Compound  Space group  Method  First-stage gravimetric sulfur release capacity [%]
InSiS3  P-31m  r²SCAN  26.8
triclinic YSbS4  P-1  r2SCAN+rVV10  4.7
CuHg2GaS4  I-42m  r²SCAN  9.7
OsPS  P21/c  r2SCAN+rVV10  12.7